Simulation summary

We ran r²SCAN on Ti<sub>2</sub>PtCu (No. 139) and found that its average QTAIM charge of Ti is 1.27 e, its average QTAIM charge of Pt is -1.91 e and its average QTAIM charge of Cu is -0.62 e.